First-principles data

Within r²SCAN, a Si dangling bond with three Si back-bonds in the near-interface region of Si(001) covered by HfO$_{2}$ (0.6 Å into the Si from interface 1, the upper (001) face of Si against HfO2, total charge 0, reaction: Si• + HCl → Si-Cl + H) (remark: one path at one site in one model; the bonds that change differ from those named; the released atom ends up bonded, not free; not checked against measurements) is found to have a relative energy of the initial state (zero: separated neutral dangling bond and HCl gas molecule) of 1.07 eV and an energy of the reaction-path end point relative to the neutral dangling bond and HCl at infinite separation of -0.33 eV. Within r²SCAN, the near-interface indium dangling bond (backed by two phosphorus atoms and one oxygen atom) in a stack of Al$_{2}$O$_{3}$ on indium-terminated InP(001) (0.4 Å into the InP from interface 2, the lower cation-terminated (001) face of InP against Al2O3, total charge 0, reaction: In• + HCl → In-Cl + H) (remark: one path at one site in one model; the released atom ends up bonded, not free; may include a change elsewhere in the stack; not checked against measurements) is found to have a relative energy of the initial state (zero: separated neutral dangling bond and HCl gas molecule) of 0.25 eV, a transition-state energy relative to the isolated neutral dangling bond and gas-phase HCl of 0.44 eV and an energy of the reaction-path end point relative to the neutral dangling bond and HCl at infinite separation of -1.17 eV.